As1 Mo1 in No. 109, under +0.5% of biaxial strain in the (001) plane; DFT-PBEsol; D(E) averaged from about 0.4 eV below to about 0.4 eV above EF 0.658 states/eV per atom
Co1 Ni3 Si8 in No. 47, neutral missing Ni atom (V_{Ni}) (site 1 of 2), 24-atom cell; DFT (LDA); D(E) averaged from about 0.4 eV below to about 0.4 eV above EF 0.261 states/eV per atom